First-principles data

Mn<sub>6</sub>SbO<sub>12</sub> in R-3, rhombohedral by r²SCAN+U => phonon free energy at 50 K 67 meV atom⁻¹, phonon free energy at 100 K 66 meV atom⁻¹, phonon free energy at 200 K 58 meV atom⁻¹, phonon free energy at 298 K 43 meV atom⁻¹, phonon free energy at 600 K -39 meV atom⁻¹, phonon free energy at 1000 K -203 meV atom⁻¹
BaPb2BrF5 in P4/nmm by r²SCAN => phonon free energy at 50 K 30 meV atom⁻¹, phonon free energy at 100 K 24 meV atom⁻¹, phonon free energy at 200 K 2 meV atom⁻¹, phonon free energy at 298 K -31 meV atom⁻¹, phonon free energy at 600 K -175 meV atom⁻¹, phonon free energy at 1000 K -426 meV atom⁻¹
PdP3 in Im-3 by r²SCAN => phonon free energy at 50 K 49 meV atom⁻¹, phonon free energy at 100 K 47 meV atom⁻¹, phonon free energy at 200 K 36 meV atom⁻¹, phonon free energy at 298 K 16 meV atom⁻¹, phonon free energy at 600 K -86 meV atom⁻¹, phonon free energy at 1000 K -278 meV atom⁻¹
copper indium selenide CuInSe<sub>2</sub> in I-42m, tetragonal by r²SCAN+rVV10 => phonon free energy at 50 K 24 meV atom⁻¹, phonon free energy at 100 K 17 meV atom⁻¹, phonon free energy at 200 K -10 meV atom⁻¹, phonon free energy at 298 K -47 meV atom⁻¹, phonon free energy at 600 K -206 meV atom⁻¹, phonon free energy at 1000 K -477 meV atom⁻¹
manganese nickel silicide MnNiSi in Pnma, orthorhombic by r²SCAN => phonon free energy at 50 K 47 meV atom⁻¹, phonon free energy at 100 K 46 meV atom⁻¹, phonon free energy at 200 K 35 meV atom⁻¹, phonon free energy at 298 K 15 meV atom⁻¹, phonon free energy at 600 K -87 meV atom⁻¹, phonon free energy at 1000 K -280 meV atom⁻¹
double perovskite Ca<sub>2</sub>LuNbO<sub>6</sub> by r²SCAN => phonon free energy at 50 K 60 meV atom⁻¹, phonon free energy at 100 K 58 meV atom⁻¹, phonon free energy at 200 K 48 meV atom⁻¹, phonon free energy at 298 K 30 meV atom⁻¹, phonon free energy at 600 K -62 meV atom⁻¹, phonon free energy at 1000 K -241 meV atom⁻¹
La<sub>5</sub>Ge<sub>2</sub>C<sub>2</sub> in Pbam, orthorhombic by r²SCAN => phonon free energy at 50 K 35 meV atom⁻¹, phonon free energy at 100 K 30 meV atom⁻¹, phonon free energy at 200 K 6 meV atom⁻¹, phonon free energy at 298 K -27 meV atom⁻¹, phonon free energy at 600 K -172 meV atom⁻¹, phonon free energy at 1000 K -423 meV atom⁻¹
C<sub>4</sub>H<sub>8</sub>Cl<sub>2</sub>CoO<sub>2</sub> in C2/c, monoclinic by r²SCAN+rVV10 => phonon free energy at 50 K 205 meV atom⁻¹, phonon free energy at 100 K 204 meV atom⁻¹, phonon free energy at 200 K 198 meV atom⁻¹, phonon free energy at 298 K 188 meV atom⁻¹, phonon free energy at 600 K 136 meV atom⁻¹, phonon free energy at 1000 K 30 meV atom⁻¹
barium cobalt ruthenium oxide Ba<sub>3</sub>CoRu<sub>2</sub>O<sub>9</sub> in P-3m1, trigonal by r²SCAN+U => phonon free energy at 50 K 56 meV atom⁻¹, phonon free energy at 100 K 54 meV atom⁻¹, phonon free energy at 200 K 43 meV atom⁻¹, phonon free energy at 298 K 24 meV atom⁻¹, phonon free energy at 600 K -73 meV atom⁻¹, phonon free energy at 1000 K -258 meV atom⁻¹
2H-AlP by r²SCAN => phonon free energy at 50 K 57 meV atom⁻¹, phonon free energy at 100 K 56 meV atom⁻¹, phonon free energy at 200 K 47 meV atom⁻¹, phonon free energy at 298 K 30 meV atom⁻¹, phonon free energy at 600 K -61 meV atom⁻¹, phonon free energy at 1000 K -238 meV atom⁻¹
NaGeSbO5 in C2/c by r²SCAN => phonon free energy at 50 K 72 meV atom⁻¹, phonon free energy at 100 K 70 meV atom⁻¹, phonon free energy at 200 K 61 meV atom⁻¹, phonon free energy at 298 K 45 meV atom⁻¹, phonon free energy at 600 K -39 meV atom⁻¹, phonon free energy at 1000 K -204 meV atom⁻¹
Ca<sub>3</sub>La<sub>3</sub>B<sub>5</sub>O<sub>15</sub> in P6<sub>3</sub>mc, hexagonal by r²SCAN => phonon free energy at 50 K 90 meV atom⁻¹, phonon free energy at 100 K 89 meV atom⁻¹, phonon free energy at 200 K 81 meV atom⁻¹, phonon free energy at 298 K 66 meV atom⁻¹, phonon free energy at 600 K -11 meV atom⁻¹, phonon free energy at 1000 K -164 meV atom⁻¹
silver zinc chromium sulfide AgZnCr<sub>4</sub>S<sub>8</sub> in F-43m, cubic by r²SCAN => phonon free energy at 50 K 42 meV atom⁻¹, phonon free energy at 100 K 40 meV atom⁻¹, phonon free energy at 200 K 27 meV atom⁻¹, phonon free energy at 298 K 4 meV atom⁻¹, phonon free energy at 600 K -107 meV atom⁻¹, phonon free energy at 1000 K -313 meV atom⁻¹
La<sub>2</sub>OS<sub>2</sub> in Cmc2<sub>1</sub>, orthorhombic by r²SCAN => phonon free energy at 50 K 36 meV atom⁻¹, phonon free energy at 100 K 33 meV atom⁻¹, phonon free energy at 200 K 16 meV atom⁻¹, phonon free energy at 298 K -11 meV atom⁻¹, phonon free energy at 600 K -137 meV atom⁻¹, phonon free energy at 1000 K -362 meV atom⁻¹
strontium magnesium molybdenum nitride SrMg<sub>2</sub>MoN<sub>4</sub> in Pmn2<sub>1</sub>, orthorhombic by r²SCAN => phonon free energy at 50 K 71 meV atom⁻¹, phonon free energy at 100 K 70 meV atom⁻¹, phonon free energy at 200 K 61 meV atom⁻¹, phonon free energy at 298 K 46 meV atom⁻¹, phonon free energy at 600 K -37 meV atom⁻¹, phonon free energy at 1000 K -201 meV atom⁻¹
lanthanum titanium sulfide La<sub>2</sub>TiS<sub>5</sub> in Pnma, orthorhombic by r²SCAN => phonon free energy at 50 K 37 meV atom⁻¹, phonon free energy at 100 K 34 meV atom⁻¹, phonon free energy at 200 K 18 meV atom⁻¹, phonon free energy at 298 K -7 meV atom⁻¹, phonon free energy at 600 K -129 meV atom⁻¹, phonon free energy at 1000 K -348 meV atom⁻¹